Compound; Symmetry; Case; Method; Remark; Result; expt.
ordered PbS0.4Se0.6; C2/m; -; r²SCAN+rVV10; doubtful; electron effective mass m* 0.16 mₑ; -
Ga5PAs2Sb2; Imm2; (100) surface, 4.2 Å film; r2SCAN meta-GGA; -; conduction band minimum below the vacuum level 3.82 eV; -
Nb3CN2; P-6m2; neutral native N interstitial, 24-atom cell, from the pure elements; DFT (PBEsol); -; E_form 2.03 eV; -
ordered Zn0.5Hg0.5Se0.5Te0.5; R3m; -; revPBE+D3(BJ); -; calculated highest occupied to lowest unoccupied eigenvalue gap 0.000 eV; -
CaCl2(111) surface; Fm-3m; 15.3 Å film; DFT (PBEsol); -; calculated VBM–CBM gap 4.91 eV; bulk CaCl2 (Pnnm): band gap = 10.5 eV (single crystal, XPS and quantum yield)
Ti2FeS2Se2(001) surface; C2/m; 5.2 Å film; DFT (PBE); doubtful; E_vac − E_F 4.95 eV; -
GeAsSe; -; Ga replacing Ge (site 2 of 2) in a sheet, 1 in 8; r²SCAN+D3(BJ); doubtful; total magnetic moment per cell 1 Bohr magnetons; -
ZnTe; -; -; DFT (PBEsol); -; highest Γ-point phonon frequency of the simulation cell 183.1 cm⁻¹; -
Si3C5; P-43m; Al replacing C (next to 1 C), 1 in 40; r2SCAN meta-GGA; doubtful; total magnetic moment per cell 0.998 Bohr magnetons; -
B27 TiSi(001) surface; -; 12.5 Å film; DFT (PBE); -; E_vac − E_F 4.06 eV; -
PbSn4Se5; I4/mmm; (110) surface, 12.0 Å film; DFT (PBEsol); -; "average nearest-neighbor distance 2.804 angstrom; slab thickness between the outermost nuclei 9.066 angstrom; minimum nearest-neighbour distance 2.777 angstrom"; -
SbVSe4; -; sheet; DFT (PBEsol); -; net magnetic moment μ 0.04 μB per atom; -